Calculated properties

[HISS] tetragonal SrTiO3, titanium-site mercury, total spin moment of 0 μB in the 0 charge state and 1 μB in the -1 charge state, with a metastable structure in the 0 charge state (remark: one charge is never the lowest (negative U); depends on the cell's size; may include a distortion of the host itself; such values missed their lab check): E_rel (q = 0, from the q = -1 geometry) = 1.23 eV, HR factor, q = 0, starting at the q = -1 geometry = 30, effective phonon energy ħΩ in charge state 0, along the 0/-1 configuration coordinate = 34 meV, E_rel (q = -1, from the q = 0 geometry) = 1.41 eV, HR factor, q = -1, starting at the q = 0 geometry = 34, effective phonon energy ħΩ in charge state -1, along the 0/-1 configuration coordinate = 36 meV
[binary-encounter-Bethe (BEB) theory on G0W0 levels//ωB97X-D3(BJ)] gaseous InMe2(dmp), name: (3-dimethylaminopropyl)dimethylindium (DADI) (remark: not checked against measurements): electron kinetic energy at the ionisation cross-section peak (E_peak) = 72 eV
[r2SCAN on HSE06 geometries] anatase (TiO2), titanium-site vanadium, charge -1, spin 1, about C2v symmetry, nucleus: Ti with 6 O at 1.93 to 2.01 Å, 3.0 Å from the atom with the most spin, mean of 2 alike (remark: hardly checked against measurements for such a metal; in a test radical the isotropic part was over 25% off the all-electron value): ⁴⁷Ti Fermi contact term a_iso = -2.33 MHz, dipolar hyperfine constant T for ⁴⁷Ti (A∥ = a_iso + 2T) = -0.09 MHz
[PBEsol on HSE06 geometries] zinc-blende GaAs (F-43m, no. 216), hydrogen interstitial defect adjacent to arsenic-site oxygen, charge +1, spin 1/2, about Cs symmetry, nucleus: As with 4 Ga at 2.43 to 2.45 Å, 2.43 Å from the atom with the most spin, mean of 2 alike (remark: this charge is never the stable one): CQ(⁷⁵As) = 15.0 MHz, integrated spin magnetization in the atom's Voronoi volume = 0.049 electrons
[r2SCAN+rVV10] 2H-MoTe2 (P63/mmc) with 6.25% of the Te atoms replaced by O (1.6×10²¹ cm⁻³), layered bulk, q = 0 dopants in a periodic supercell, cell fixed at the host r2SCAN+rVV10 lattice, dopant site 3m (remark: not checked against measurements): ⟨dNN⟩ around O = 2.085 angstrom, magnitude of the O off-centring from the lattice site = 0.82 angstrom, average bond length of the replaced host atom before doping = 2.722 angstrom
[r2SCAN meta-GGA] amorphous InGaO_x (In/Ga = 1/5), O atom (bonded to 3 Ga; 2.77 Å from the defect) at an O vacancy (charge 0; the missing O was bonded to 4 Ga; nearest metals Ga at 1.9 Å, Ga at 1.9 Å, Ga at 2.4 Å, Ga at 2.8 Å and Ga at 3.1 Å) (remark: not checked against measurements; a learned potential made the glass; includes a lasting rearrangement of the glass; with the core hole its sign may differ): initial-state O 1s core-level binding energy shift relative to the O average in the defect-free film = 0.11 eV, O 1s BE shift (initial state only, same atom, defective minus pristine) = -0.23 eV
[r2SCAN+rVV10] Si0.5Ge0.5(100)(2×1) with one Cl per dimer atom, etch step (*Ge)2SiCl2 + Cl(g) → (*Ge)SiCl3 + *Ge• (Cl• breaking the Si-Ge back bond, from the Si side; once the site has reacted with 1 Cl2), Si site, starting bonds (Å): Cl 2.03, Cl 2.09, Ge 2.37, Ge 2.43, cell 1.22 nm² (remark: this method missed its lab check on barriers; a higher saddle may lie on the way; includes the strain of a crowded layer; one random arrangement of the alloy; semilocal DFT tends to lower or remove radicals' barriers; the path was followed in a higher electronic state; the saddle covers only a later part of the step; the saddle covers only part of the step; the saddle may be that of another motion): reverse activation barrier, Ea,rev = 2.34 eV
[r2SCAN with semicore states] amorphous GaZnO_x (Ga/Zn = 1/1), O atom (bonded to 2 Ga and 1 Zn at 1.81 to 1.94 Å), undefected host, quenched structure no. 3 (remark: such values missed their lab check; a learned potential made the glass): oxygen-17 quadrupolar coupling C_Q = -4.51 MHz